Calculated properties

formula; space group; case; expt.; theory; remark; result
LiSrAs(010) surface; Pnma, orthorhombic; slab thickness = 9.0 Å; -; HSE; -; calculated smallest direct gap 1.541 eV
MgTiZn2(110) surface; Fm-3m, cubic; slab thickness = 4.5 Å; -; HSE12; doubtful: it includes the strain energy of another functional's geometry; surface energy 1.12 J/m²
Cd5SSe4; I-4m2, tetragonal; -; -; HSE; -; calculated band gap 1.55 eV
Al6As5Sb; Pm, monoclinic; neutral Sb on the As site (Sb_As) (site 5 of 5), supercell size: 24 atoms; -; GGA-PBEsol; -; "calculated widest gap near the Fermi level 0.737 eV; calculated gap between filled and empty levels 0.737 eV"
YNbO4; P2/c; -; YNbO4 (C2/c): optical gap = 4.3 eV (luminescence excitation spectrum); HSE; -; calculated smallest direct gap 5.428 eV
Co3Se4; I41/amd; P substituting for Se, 1 in 16; -; GGA-PBEsol; -; density of states within about 0.4 eV of the Fermi level 0.666 states/eV per atom
hexagonal Laves phase Be2W; -; -; -; LDA; -; density of states within about 0.4 eV of the Fermi level 0.249 states/eV per atom
TiMoTaC3(010) surface; C2/m, monoclinic; slab thickness = 9.3 Å; -; MS-PBEl; doubtful: it includes the strain energy of another functional's geometry; surface energy 3.31 J/m²
Nb2TiVO8; Cmmm, orthorhombic; -; -; GGA-PBEsol; -; "density of states within about 0.4 eV of the Fermi level 0.457 states/eV per atom; spin polarisation near the Fermi level 55.17 %; shear modulus (Hill average) 98.10 GPa; Young's modulus (Hill average) 257.5 GPa; largest spin moment on one atom 1.430 μB; Poisson's ratio (Hill average) 0.312"
Zr5Sb4; P63/mcm, hexagonal; Hf-for-Zr substitution (Hf_Zr) (7-fold site), doped with 5% hafnium; -; vdW-DF; -; density of states within about 0.4 eV of the Fermi level 0.600 states/eV per atom
Sc2S2Te(010) surface; Immm, orthorhombic; slab thickness = 7.6 Å; -; HSE; -; electron affinity 3.81 eV
Nb2Co7; -; (001) film, about 12 Å thick, with ruthenium in place of the outermost cobalt; -; GGA-PBEsol; -; net magnetic moment 0.24 μB per atom
CsVI3(10-10) surface; P63/mmc, hexagonal; slab thickness = 6.9 Å; -; mBEEF; not the ground state; ionization potential 4.17 eV
MnPt3Cu; Cmcm, orthorhombic; -; -; r²SCAN; not the ground state; "density of states within about 0.2 eV of the Fermi level 0.697 states/eV per atom; spin polarisation near the Fermi level 14.85 %; largest spin moment on one atom 4.054 μB"
WMoGeSi3; P4mm, tetragonal; neutral Mo on the W site (Mo_W), supercell size: 24 atoms; -; r²SCAN; -; density of states within about 0.4 eV of the Fermi level 0.118 states/eV per atom
Hg3SeTe2; I-4m2; (100) surface, 4.5 Å film; -; PBEsol+D3; -; ionization potential 5.01 eV
MgCu2; P63/mmc, hexagonal; neutral missing Mg atom (v_Mg), 36-atom cell, Cu-rich growth conditions; -; r²SCAN-L; doubtful: it includes the strain energy of another functional's geometry; formation energy 1.25 eV
rhombohedral sodium niobate; R3c, rhombohedral; Cd-for-Na substitution (Cd_Na), 1-in-8 replacement; -; GGA-PBEsol; doubtful; "net spin moment of the cell 0.309 μB; largest spin moment on one atom 0.039 μB"
HfIrCu4; F-43m; neutral H interstitial, 24-atom cell; -; r²SCAN; -; density of states within about 0.4 eV of the Fermi level 0.526 states/eV per atom
SrPd4Si4; -; (100) film, approximately 8 Å thick, indexed in the ordered unit cell, with Ni on the outermost Pd sites; -; HSE; -; calculated band gap 0.00 eV
HfTi4Se8Te2; P-3m1, trigonal; neutral H in an interstitial position (H_i), supercell size: 45 atoms; -; HSE06+D3(BJ); -; density of states within about 0.4 eV of the Fermi level 0.218 states/eV per atom
NbVO5; Pmn21, orthorhombic; -; -; SOGGA; doubtful: it includes the strain energy of another functional's geometry; energy of mixing from V2O5 and Nb2O5 in the Pmmn structure 18.66 meV/atom
La2LuScO6(11-20) surface; P-6m2, hexagonal; slab thickness = 5.6 Å; -; GGA-PBEsol; -; surface energy 1.07 J/m²
CsFe2Se3(110) surface; Cmcm, orthorhombic; slab thickness = 14.8 Å; -; HISS; doubtful: this k-mesh is coarse for a metal; work function 4.08 eV
Ca2LaBiO6(11-20) surface; R-3, rhombohedral; slab thickness = 6.0 Å; -; HSE; -; ionization potential 6.57 eV
BaGaP2O8; C2/m; neutral Ga interstitial, 36-atom cell, from the pure elements; -; HSE; doubtful: it includes the strain energy of another functional's geometry; formation energy -8.52 eV
Ca2Pd3Ga; R-3m, rhombohedral; -; -; HSE; -; bulk modulus 87 GPa
Sc6RhAs2; P-62m, hexagonal; -; -; SevenNet-0 (machine-learned potential); -; bulk modulus 82 GPa
Ir2HgO6; P-31m; neutral O interstitial, 27-atom cell; -; v2-sregTM; -; "density of states within about 0.4 eV of the Fermi level 0.622 states/eV per atom; spin polarisation near the Fermi level -2.71 %; net spin moment of the cell 5.195 μB; largest spin moment on one atom 0.700 μB"
HgZnS2(11-20) surface; R3m, rhombohedral; slab thickness = 7.9 Å; -; HSE; -; electron affinity 4.11 eV
Ga5Al2As4Sb3; Cm; Te substituting for As (site 4 of 4), 1 in 12; -; HSE; doubtful; substitution energy 0.98 eV
TaNb2Al9(100) surface; C2/m, monoclinic; slab thickness = 4.3 Å; -; LDA; -; density of states within about 0.2 eV of the Fermi level 1.194 states/eV per atom